Simulation summary

Task: estimate the HSEsol result for the (1 1 0) face of Ir₃Ni (Pmmm, orthorhombic) (t_film = 8.7 Å).
Answer: electronic density of states near the Fermi level (within about 0.2 eV) 0.750 states/eV per atom

Q: What does GGA-PBEsol give for the (101̄0) face of YNi₄GaAl₂ (R3̄m, rhombohedral) (t_film = 4.6 Å)?
A: The electronic density of states near the Fermi level (within about 0.2 eV) is 0.630 states/eV per atom.

Task: estimate the GGA-PBEsol result for the (0001) surface of UPt3 (P63/mmc) (7.4 Å film).
Answer: electronic density of states near the Fermi level (within about 0.2 eV) 1.851 states/eV per atom, spin polarisation near the Fermi level 86.57 % and largest single-site spin moment (m_max) 1.594 μ_B

Q: What does HISS+SOC give for the (110) surface of HfNbN2 (Pbcm) (8.0 Å film)?
A: The electronic density of states near the Fermi level (within about 0.2 eV) is 0.323 states/eV per atom.

Task: estimate the r²SCAN+SOC result for the (0 0 1) face of Y₂CuTe (Cmcm, orthorhombic) (t_film = 8.7 Å).
Answer: electronic density of states near the Fermi level (within about 0.2 eV) 0.735 states/eV per atom

Task: estimate the LDA result for the (1 0 0) face of V₄Ru₄Ni₅ (I4/m, tetragonal) (t_film = 9.2 Å).
Answer: electronic density of states near the Fermi level (within about 0.2 eV) 0.950 states/eV per atom

Q: What does GGA-PBEsol give for the (0 1 0) face of SrZnSn₂ (P2₁/m, monoclinic) (t_film = 6.8 Å)?
A: The electronic density of states near the Fermi level (within about 0.2 eV) is 0.580 states/eV per atom.

Q: What does N12 give for the (1 0 0) face of YZrBi (P4/nmm, tetragonal) (t_film = 4.3 Å)?
A: The electronic density of states near the Fermi level (within about 0.2 eV) is 1.578 states/eV per atom.

Q: What does r²SCAN give for the (0 0 1) face of Pd₂B (Pnnm, orthorhombic) (t_film = 6.2 Å) (remark: doubtful)?
A: The electronic density of states near the Fermi level (within about 0.2 eV) is 0.414 states/eV per atom.

Task: estimate the LDA result for the (010) surface of Nb2Ni2GeSi (Pmc21) (14.2 Å film).
Answer: electronic density of states near the Fermi level (within about 0.2 eV) 0.779 states/eV per atom

Q: What does GGA-PBEsol give for a slab cut parallel to the (001) plane of CaPd₂Sn (~11 Å thick, indexed on the ordered crystal's axes, outermost Ca replaced by Cd)?
A: The electronic density of states near the Fermi level (within about 0.2 eV) is 0.498 states/eV per atom.

Task: estimate the GGA-PBEsol result for a slab cut parallel to the (100) plane of BaTiNiAs₂ (t ≈ 12 Å, outermost Ti atoms replaced with Zr).
Answer: electronic density of states near the Fermi level (within about 0.2 eV) 0.406 states/eV per atom, spin polarisation near the Fermi level 22.66 % and largest single-site spin moment (m_max) 0.190 μ_B

Q: What does HSE12s give for Nb₂Si (I4/mcm, tetragonal)?
A: The electronic density of states near the Fermi level (within about 0.2 eV) is 0.529 states/eV per atom.

Q: What does GGA-PBEsol give for the (1 0 0) face of Ba₈Au₂P (C2/m, monoclinic) (t_film = 19.9 Å)?
A: The electronic density of states near the Fermi level (within about 0.2 eV) is 1.003 states/eV per atom.

Task: estimate the WC result for a slab cut parallel to the (101̄1) plane of LaZn₂As₂ (~10 Å thick, indexed on the ordered crystal's axes, outermost Zn replaced by Mg).
Answer: electronic density of states near the Fermi level (within about 0.2 eV) 0.434 states/eV per atom

Q: What does HSE06 give for the (101̄0) face of Hf₂CrB₆ (P6/mmm, hexagonal) (t_film = 9.2 Å)?
A: The electronic density of states near the Fermi level (within about 0.2 eV) is 0.252 states/eV per atom, the spin polarisation near the Fermi level is -29.60 % and the largest single-site spin moment (m_max) is 2.450 μ_B.

Q: What does GGA-PBEsol give for the (0001) face of EuCd₂Sb₂ (P3̄m1, trigonal) (t_film = 14.9 Å) (remark: doubtful)?
A: The electronic density of states near the Fermi level (within about 0.2 eV) is 0.665 states/eV per atom.

Task: estimate the HISS result for the (1 1 0) face of VNi₂Zn (P4/mmm, tetragonal) (t_film = 5.4 Å).
Answer: electronic density of states near the Fermi level (within about 0.2 eV) 0.344 states/eV per atom

Q: What does r²SCAN give for the (0 1 0) face of TaW₃Mo₄ (Immm, orthorhombic) (t_film = 6.7 Å)?
A: The electronic density of states near the Fermi level (within about 0.2 eV) is 0.900 states/eV per atom.

Q: What does r²SCAN+SOC give for the (112̄0) face of Zn₂InSb₂ (P3̄m1, trigonal) (t_film = 4.3 Å)?
A: The electronic density of states near the Fermi level (within about 0.2 eV) is 0.349 states/eV per atom.

Q: What does HSE06 give for YPtSn (P6̄2m, hexagonal)?
A: The electronic density of states near the Fermi level (within about 0.2 eV) is 0.255 states/eV per atom.

Task: estimate the GGA-PBEsol result for a slab cut parallel to the (101̄1) plane of Pd₇Ag₂ (thickness ≈ 11 Å, indexed as {311} in the underlying cubic cell, Li substituted for the outermost Ag).
Answer: electronic density of states near the Fermi level (within about 0.2 eV) 1.382 states/eV per atom

Q: What does GGA-PBEsol give for a slab cut parallel to the (100) plane of TiPdNiAu (t ≈ 8 Å, outermost Au atoms replaced with Cd)?
A: The electronic density of states near the Fermi level (within about 0.2 eV) is 0.737 states/eV per atom.

Task: estimate the HSE06 result for the (1 0 0) face of ZrPd₂Cu (Pmmn, orthorhombic) (t_film = 4.6 Å).
Answer: electronic density of states near the Fermi level (within about 0.2 eV) 0.397 states/eV per atom